Calculations on the Ge4As2Te7(0001)/hexagonal MoTe2(0001) interface, coincidence cell 2 with r2SCAN+rVV10 yield an interfacial work of separation of 0.287 J/m^2, a shortest film–substrate distance of 3.78 Å and a dipole-induced potential shift at the interface of -0.0141 eV.

With r2SCAN+rVV10, we obtain for the AgIn5Se8(001)/cubic SrZrO3(100) interface an interfacial work of separation of 0.606 J/m^2, a shortest film–substrate distance of 2.20 Å and a dipole-induced potential shift at the interface of -0.135 eV.

With r2SCAN+rVV10, we obtain for the NbAu2(10-10)/RuAl(110) interface an interfacial work of separation of 4.57 J/m^2, a shortest film–substrate distance of 2.34 Å and a contact potential across the interface of -0.813 eV.

Calculations on the PaN(100)/Pt2Si(101) interface, coincidence cell 2 with r2SCAN+rVV10 yield an interfacial work of separation of 2.94 J/m^2, a shortest film–substrate distance of 2.78 Å and a contact potential across the interface of -2.12 eV.

Calculations on the TaTe4(100)/InGaSb2(100) [zincblende (110)] interface with r2SCAN+rVV10 (remark: this method failed a lab check: work of separation) yield an interfacial work of separation of 0.455 J/m^2.

Calculations on Fm-3m CaTe(100) on F-43m BN(110) with r2SCAN+rVV10 yield an interfacial work of separation of 0.304 J/m^2, a shortest film–substrate distance of 2.60 Å and a dipole-induced potential shift at the interface of -0.320 eV.

Calculations on Pm-3m LaZn(100) on Pm-3m SrMg(100) with r2SCAN+rVV10 yield an interfacial work of separation of 1.97 J/m^2, a shortest film–substrate distance of 2.59 Å and a contact potential across the interface of 0.719 eV.

Calculations on P6/mmm ZrB2(0001) on P6/mmm HfB2(0001), fit 4 with r2SCAN+rVV10 yield an interfacial work of separation of 9.16 J/m^2, a shortest film–substrate distance of 2.50 Å and a contact potential across the interface of 1.38 eV.

With r2SCAN+rVV10, we obtain for I4/mmm Sr2TiO4(001) on I4/mmm K2HgO2(001) an interfacial work of separation of 0.965 J/m^2, a shortest film–substrate distance of 2.46 Å and a dipole-induced potential shift at the interface of 1.98 eV.

Calculations on the PtCoO2(01-12)/cubic ZrO2(111) interface with r2SCAN+rVV10 (remark: this method failed a lab check: work of separation) yield an interfacial work of separation of 1.72 J/m^2.

Calculations on the MoO3(100)/KSmS2(10-14) interface with r2SCAN+rVV10 yield an interfacial work of separation of 0.439 J/m^2, a shortest film–substrate distance of 2.50 Å and a dipole-induced potential shift at the interface of 1.64 eV.

With r2SCAN+rVV10, we obtain for the PtO2(010)/GdScO3(100) interface an interfacial work of separation of 2.76 J/m^2, a shortest film–substrate distance of 1.96 Å and a dipole-induced potential shift at the interface of 3.00 eV.

Calculations on the rhombohedral GeTe(11-20)/MgB4(101) interface with r2SCAN+rVV10 yield an interfacial work of separation of 1.56 J/m^2, a shortest film–substrate distance of 2.09 Å and a dipole-induced potential shift at the interface of 1.67 eV.

With r2SCAN+rVV10, we obtain for the Bi2MgO6(100)/SnO2(100) interface an interfacial work of separation of 2.95 J/m^2, a shortest film–substrate distance of 2.03 Å and a dipole-induced potential shift at the interface of -0.358 eV.

With r2SCAN+rVV10, we obtain for the cubic CdS(110)/LiF(100) interface an interfacial work of separation of 0.244 J/m^2, a shortest film–substrate distance of 2.50 Å and a dipole-induced potential shift at the interface of 0.959 eV.

Calculations on the ThCu2P2(10-11)/Sb2Te3(0001) interface with r2SCAN+rVV10 yield an interfacial work of separation of 0.593 J/m^2, a shortest film–substrate distance of 2.71 Å and a dipole-induced potential shift at the interface of -0.457 eV.